Compound; Symmetry; Case; Method; Remark; Result
substitutional S at the Ni site 1.6 Å below the Ni/Si-terminated NiSi(010) surface; -; axes b < a < c; RPBE on rescaled rev-vdW-DF2 geometries; "the same calculation in rev-vdW-DF2 missed its lab check on pure metals; metastable, as the impurity lies over 1 eV lower away from the site"; "substitution energy E_sub with μ_S = E(H₂S) − E(H₂) in the gas phase and μ_Ni from FM bulk Ni 2.97 eV; E_seg (vs. equivalent site 5.0 Å deep, negative when this site is preferred) -0.65 eV"
GaN(10-10) with 2.0 × 10¹⁴ HF cm⁻² adsorbed, terminated by one F on each top Ga and one H on each top N; -; 0.99 nm² cell; r2SCAN+rVV10; -; number of broken back bonds per cell 0
beta-Ga2O3; C2/m; S on O's site next to a vacancy of O, on the O site with 3 Ga neighbours at a mean 1.91 Å and the O site with 3 Ga neighbours at a mean 1.87 Å, net spin 1 μB at charge +1 and 0 μB at charge 0, in a metastable form at charge +1; DFT-HSE06; "one charge is never the lowest (negative U); the host also self-traps holes; such barriers missed their lab check, and real ones can be far lower"; "classical barrier to hole trapping by the defect in charge state 0, from configuration-coordinate curves 0.29 eV; Eb (Marcus), hole capture, q = 0 0.13 eV"
Ge-substituted wurtzite ZnO (cation-site fraction 2.08%) with compensating cation vacancies (cation-site fraction 2.08%); -; stress-free, one quasi-random Zn46GeO48 cell; r2SCAN+rVV10; this method missed its lab check; "basal-plane high-frequency permittivity ε∞,11, 3 ∥ c 4.35; ε∞,∥ 4.42"
β-Si₃N₄(0001) slab terminated by 6.0 NH₂ and 6.0 NH per square nanometer of surface; -; "Hf atom (in Cl3H5HfN3Ti; bonded to 3 N, and to 3 N of the surface) of the adsorbed product of the step Hf-N-H* + TiCl4 → Hf-N-TiCl3* + HCl (earlier: HfCl4 binds at N-H and loses Cl as HCl, then NH3 replaces the grafted group's Cl with NH2, releasing HCl (three times)), coverage 0.67 per nm²"; r2SCAN on r2SCAN+rVV10 geometries; the product may have lower forms; "Bader effective charge of hafnium in the ground state 2.48 e; QTAIM charge of Hf in the presence of the core hole, including the hole's charge 2.53 e; number of electrons gained by the adsorbate on core-hole formation from Bader analysis, which overestimates the charge transfer 0.44"
Ta-doped InGaZnO₄ (R3m, 11.1% of Ga sites substituted, 1.4×10²¹ cm⁻³); -; crystal with Ga and Zn in separate layers, periodic array of neutral dopants, at the undoped r2SCAN lattice, site symmetry m, no spin-orbit coupling; TASK on r2SCAN geometries; "not checked against measurements; another form is close in energy, and other methods may prefer it"; "electron Fermi energy (EF − Ec) from the unperturbed host band structure at the same carrier concentration 1.793 eV; N(EF) of the undoped host with rigid bands filled to the same electron concentration 3.1e+21 per eV per cm³"
SiHCl₃* → SiHCl₂* + Cl* step on Si-terminated NiSi₂(111) at a PF₃ precoverage of 1.7 nm⁻²; -; 1.15 nm² cell; harmonic transition-state theory on r2SCAN+rVV10//rev-vdW-DF2; "the same calculation in rev-vdW-DF2 missed its lab check on clean surfaces' barriers; DFT didn't follow the whole path"; "decadic logarithm of the forward rate coefficient in s⁻¹ at 200 °C 6.3; decadic logarithm of the forward rate coefficient in s⁻¹ at 300 °C 7.4; decadic logarithm of the forward rate coefficient in s⁻¹ at 400 °C 8.1; log10 of the reactive uptake coefficient at 300 °C, excluding site blocking by the layer -5.1"
added sulfur atom in amorphous Ta₃₆Si₁₄N₅₀; -; mean over cells, without zero-point energy; RPBE on rescaled r2SCAN geometries; "not checked against measurements; a most stable site has a host atom moved to another place, and a lower one may have been missed; a cell of the glass isn't fully settled; a learned potential made the glass"; ΔE_sol per atom from triplet S₂(g) at the lowest-energy site -1.32 eV
cyclo[C(CH₃)(NCH₃)N(CH₃)SiH](ads) → SiHC(CH₃)(NCH₃)₂(ads) on Co(0001); -; -; RPBE//rev-vdW-DF2; "the barrier may be far too high, as the path may not begin at the reactant's lowest pose; only an estimate, as no saddle converged"; forward activation barrier from the adsorbed reactant 2.49 eV
BHOC(CH₃)(CHC(CH₃)(O))* → acac* + BH* on Ir(100); -; acac: acetylacetonate; RPBE//rev-vdW-DF2; -; forward activation barrier from the adsorbed reactant 0.64 eV
Al2SbAs; P-4m2; Pb on Al's site, an ordered alloy; r2SCAN+rVV10; -; "Bader charge on Pb for defect charge state q = +1 0.43 e; Bader charge on Pb for defect charge state q = 0 0.43 e"
baddeleyite (zirconium(IV) oxide); -; Sn-on-Zr substitution (Sn_Zr), net spin 0 μB at charge 0 and 1 μB at charge -1; DFT-r2SCAN; one charge is never the lowest (negative U); "configuration-coordinate difference ΔQ between the q = 0 and q = -1 equilibrium geometries 1.66 amu^½ Å; largest single-atom relaxation between charge states 0 and -1 0.16 angstrom"
4H-carborundum; P6₃mc; Pd-on-Si substitution (Pd_Si), 4H polytype, charge +1, spin 1/2, on the hexagonal site of Si, about C3v symmetry, nucleus: C with 4 Si at 1.88 to 1.89 Å, 2.95 Å from the atom with the most spin, mean of 3 alike; PBEsol on HSE06 geometries; -; "¹³C Fermi contact term a 7.97 MHz; b(¹³C) (where A∥ = a + 2b) 2.60 MHz; spin density integrated over the atom's Voronoi cell 0.024 electrons"
zircon-type ZrSiO₄; -; W-on-Zr substitution (W_Zr); r2SCAN with HSE06 band edges; such peaks were too low in GaN; PL peak position for radiative electron capture by the +2 charge state 2.93 eV
corundum (aluminum(III) oxide); -; La–Mg defect pair (La_Al–Mg_Al), charge 0, spin 1/2, about C1 symmetry, nucleus: La with 10 O at 2.14 to 3.01 Å, part of the defect, 4.1 Å from the atom with the most spin; DD-PBE0 on HSE06 geometries; the isotropic part lacks core polarization; "¹³⁹La Fermi contact hyperfine coupling 75.1 MHz; anisotropic ¹³⁹La hyperfine coupling constant b (A∥ = a + 2b) 50.2 MHz"
amorphous In-Ga-Zn-O (In:Ga:Zn = 5:1:3); -; "Zn atom (bonded to 4 O; 2.34 Å from the defect) at interstitial H (charge -1; as a hydroxyl; nearest metals Zn at 2.3 Å, Zn at 2.4 Å, In at 2.5 Å, Zn at 2.7 Å and Ga at 2.8 Å)"; HSE06 on r2SCAN geometries; "such values missed their lab check; a learned potential made the glass; the structure isn't a minimum in HSE06; it may ionize in a larger cell; metals trap two of the electrons, and in HSE06 such forms are almost never as stable as charge +1; includes a lasting rearrangement of the glass"; ⁶⁷Zn quadrupole coupling constant (C_Q) 20.7 MHz
amorphous In-Ga-O with In:Ga = 1:1; -; "In atom (bonded to 6 O; 3.97 Å from the defect) at an O vacancy with one H 3.7 Å away (charge -1; as H on metal; the missing O was bonded to 1 In and 2 Ga; the metals nearest to the vacant site are In at 1.5 Å, In at 2.0 Å, In at 2.4 Å, In at 3.3 Å and Ga at 3.3 Å)"; DFT-r2SCAN; "such values missed their lab check, which had only other elements; a learned potential made the glass; it may ionize in a larger cell; metals trap two of the electrons, and in HSE06 such forms are almost never as stable as charge +1"; "¹¹⁵In NMR quadrupolar coupling parameter C_Q 211 MHz; quadrupole asymmetry parameter η 0.64"
bare Ru(0001) surface; -; loss peak (mostly the symmetric C-H stretch of CH2 bonded to C and Zn) in the infrared difference spectrum (after less before, reacting groups only, field normal to the surface, 20 cm-1 line width) of the step ZnEt* → Zn* + Et* (earlier: ZnEt2 dissociates at its bond to Et), 1.0 nm² cell; r2SCAN+rVV10; "not checked against measurements; the product may have lower forms"; loss of infrared intensity per cell, expressed as that of a single line of equal height 8.7 km/mol
grain boundary diffusion of H in bcc Mo along the Σ5(310)[001] symmetric tilt boundary; -; -; DFT-r2SCAN; this method missed its lab check; "Q along [001] (formation + migration) 0.41 eV; Q along [1-30] (formation + migration) 0.45 eV; activation energy difference relative to bulk diffusion, along the easiest direction 0.24 eV; Qgb,min − Q_bulk + E_seg -0.53 eV"
zinc blende Al0.67Sc0.33N with Zn on 8.33% of the cation sites and Ti on 8.33% of the cation sites; -; stress-free, one quasi-random Al24Sc16Ti4Zn4N48 cell; DFT-PBEsol; not checked against measurements; relative energy (wurtzite phase = 0) 98.6 meV per formula unit
HBr/m-HfO₂(-111) at a coverage of 10.7 HBr per nm², starting from the clean surface; -; removal of one surface atom as H2O(g), 1.31 nm² cell; HSE06//r2SCAN+rVV10; "not checked against measurements; a rebuilt layer, which a real surface needn't reach; an upper bound"; energy cost of removal at the easiest site found, with any ligands abstracted from the surface 1.01 eV
alpha-quartz silicon(IV) oxide; P3₂21; Pb-on-Si substitution (Pb_Si), charge -1, spin 1/2, about C1 symmetry, nucleus: O with 2 Si at 1.62 Å, 3.28 Å from the atom with the most spin; r2SCAN on HSE06 geometries; -; "¹⁷O nuclear quadrupole coupling e²Qq/h -5.24 MHz; spin density integrated over the atom's Voronoi cell 0.016 electrons"
short-circuited RhAl/PbZr₀.₅Ti₀.₅O₃/RhAl (001) heterostructure with Rh-terminated RhAl and with PbZr₀.₅Ti₀.₅O₃ in the tetragonal P4mm phase; -; 16 cation planes thick, ending in (Zr,Ti)O2 below and PbO above, ordered alloy, CsCl-type RhAl strained to fit the film, abrupt single-domain model, polarized away from the top interface; r2SCAN+rVV10; "not checked against measurements; the electrode is strained by up to 5.2%; a band edge is near the Fermi level in r2SCAN+rVV10, so carriers may spill into the film"; "zero-field out-of-plane polarisation of the structure at the centre of the film 71.4 μC cm⁻²; displacement field D in the middle of the film 68.6 μC cm⁻²"
the reaction Si3H8* → SiH3SiH2* + SiH3* on Si-terminated C54-TiSi2(111) precovered with 3.7 N(CH3)2 per nm²; -; 1.36 nm² cell; r2SCAN+rVV10//rev-vdW-DF2; "the same calculation in rev-vdW-DF2 missed its lab check on clean surfaces' barriers; the layer rearranges into a higher form than its reference, and a lower one may exist; a lower path, on which other bonds change too, may exist; any barrier to entering the layer is left out"; apparent activation energy relative to the gas-phase reactant 0.99 eV
fifth transition state in the aqueous cleavage of the Si-O bond of SiF2-O in the ring SiF2O(SiH2O) (a cluster model of strained SiO2) by H3PO4; -; "3 further explicit waters, etchant at 1 mol/L, associative path; at this point: Si-O breaks"; ωB97M-V/SMD//B3LYP-D4; -; "Si(central)–O(leaving) Wiberg index 0.22; net atomic charge of the silicon centre from intrinsic atomic orbitals 1.95 e; IAO-derived partial atomic charge on the O being displaced -0.89 e"
Fe-substituted wurtzite GaN (16.7% cation-site substitution); -; stress-free, one quasi-random Ga40Fe8N48 cell; r2SCAN+rVV10; an electronic state is unsure; "average QTAIM atomic charge of Ga 1.67 e; average QTAIM atomic charge of Fe 1.55 e; average QTAIM atomic charge of N -1.65 e"
Si vacancy defect near the (001) Si/Si₂N₂O interface; -; 3.5 Å into the Si from interface 2, at a site bonded to 4 Si; DFT-HSE06; "one site in one model; a nearby site is lower; a lower state of another sort isn't counted; includes a wider rearrangement of the stack; the carrier is trapped on other atoms nearby; not converged with the cell's size; this method missed its lab check"; "0/-1 trap level above the silicon valence band edge 0.84 eV; trap depth below the Si conduction band, 0/-1 transition 0.28 eV; 0/-1 CTL referenced to the VBM of amorphous Si₂N₂O 2.63 eV; EC − Et (0/-1, a-Si₂N₂O) 2.37 eV"
polar orthorhombic (Pca21) HfO2 with Y on 6.25% of the cation sites and Ta on 6.25% of the cation sites; -; clamped to the polar phase's (001) plane at -2% biaxial strain, in its own lowest orientation, one quasi-random Hf28Y2Ta2O64 cell; r2SCAN+rVV10; -; "effective coordination number of O 3.4; mean interatomic distance from O to its bonded neighbors 2.127 angstrom"
process HCl + Cd(OH)(TeH)(H₂O)₂ → CdCl(OH)(H₂O)₂ + TeH₂ in the aqueous phase; -; undissociated molecules at 1 mol/L in pure water, no explicit solvent; LC-ωPBE-D3(BJ)/SMD//B3LYP-D4; checked against only a few measurements; reaction free energy at 25 °C -13.1 kJ/mol
gaseous Al(O2CH)2; -; name: bis(formato)aluminium; binary-encounter-Bethe (BEB) theory on G0W0 levels//ωB97X-D3(BJ); not checked against measurements; "total electron impact ionisation cross-section at 50 eV 11.1 Å²; total electron impact ionisation cross-section at 70 eV 12.3 Å²; total electron impact ionisation cross-section at 100 eV 12.4 Å²; total electron impact ionisation cross-section at 200 eV 10.4 Å²; total electron impact ionisation cross-section at 500 eV 6.44 Å²; total electron impact ionisation cross-section at 1000 eV 3.98 Å²"
TiN(100) surface without adsorbates; -; one impact of a neutral 5 eV O atom, incident along the normal, aimed at a point 0.1 Å from the highest Ti atom, on a line that passes 0.10 Å from Ti 0.2 Å below the top and 0.10 Å from N 2.2 Å below the top, slab at 0 K, at the moment of the greatest force on the projectile; r2SCAN+rVV10 on r2SCAN geometries; "not checked against measurements; one trajectory, not a mean"; potential energy relative to the slab at rest and the projectile at infinity 4.30 eV
erbium-doped HfO₂, monoclinic P21/c polymorph, 6.25% cation-site substitution, 1.56% of O sites vacant as compensation; -; clamped to the polar phase's (111) plane at 0% biaxial strain, in its own lowest orientation, one quasi-random Hf30Er2O63 cell; HSE06 on r2SCAN+rVV10 geometries; "not checked against measurements; the monoclinic phase is strongly distorted; 4f levels left out"; computed E_gap (counting any defect levels) 5.52 eV